H2O* on Si-terminated tetragonal WSi2(112) with O* preadsorbed at 14.5 nm⁻², 1.24 nm² cell
functional: rev-vdW-DF2
remark: the surface itself rearranges; the layer rearranges into a higher form than its reference, and a lower one may exist; the layer has a lower arrangement that the search missed; may include a further rebuilding of the surface
shortest bond from adsorbate O to surface Si: 1.84 Å
longest O-H bond length within the adsorbate: 1.03 Å